First-principles data

[r²SCAN] tetragonal LuZnSn2 (P4/nmm): single-crystal elastic constant C11 = 115 GPa, single-crystal elastic constant C12 = 60.5 GPa, single-crystal elastic constant C13 = 46.9 GPa, single-crystal elastic constant C33 = 96.6 GPa, single-crystal elastic constant C44 = 25.5 GPa, single-crystal elastic constant C66 = 52.4 GPa